Calculated properties

formula & case & method & remark & O 1s binding energy (referenced to the vacuum level of the adsorbate-free surface, calibrated to one measured line) [eV] & ΔBE(O 1s) vs. the substrate peak [eV] \\
\hline
amorphous InGaZnO4 surface at a coverage of 6.9 OH per nm² & O atom (bonded to C and Al, and to Ga of the surface) of intact adsorbed AlMe2(OiPr), coverage 0.86 per nm² & PBEsol ΔSCF on r2SCAN+rVV10 geometries & its lab check passed, but had no case like this; one small patch, and a learned potential made the glass; the surface is metastable, as it has a lower form; a bond of the surface opens & 536.85 & 2.21 \\